Computed values

Zr₄Cu₃Au (space group Pmm2) by r²SCAN => 4d orbital population per Zr atom (occupied states) 3.2, occupied Zr 4d band center relative to the Fermi level -1.78 eV, 3d orbital population per Cu atom (occupied states) 9.6, occupied Cu 3d band center relative to the Fermi level -3.47 eV, 5d orbital population per Au atom (occupied states) 9.5, occupied Au 5d band center relative to the Fermi level -5.70 eV
Mn₄Pd₅Au (space group C2/m) by r²SCAN => highest spin moment in any atom-centred sphere 4.18 μ_B